First-principles data

Formula	Symmetry	System	measured	Functional	Remark	Magnetic moment [μB per atom]
NiAs-type chromium antimonide	No. 194	(10-10) facet, 6.8 Å thick	-	LDA	-	1.49
CoW	No. 187	(11-20) facet, 4.0 Å thick	-	PBEsol	-	0.63
α-iron	-	-	saturation moment per atom 2.22 μB (bulk)	RPBE	-	2.12
NiCo3Rh	No. 44	-	-	PBE	-	1.29
ReCrCaSrO6	No. 216	-	-	PW91	doubtful	0.10
Cu3Au-type Pt3Mn	-	(111) facet, 8.9 Å thick	-	r²SCAN+rVV10	-	1.19
Ag2Ru	No. 225	(111) facet, 3.6 Å thick	-	PBEsol	-	0.67
GaRu3	No. 194	(0001) facet, 8.7 Å thick	-	LDA	-	0.00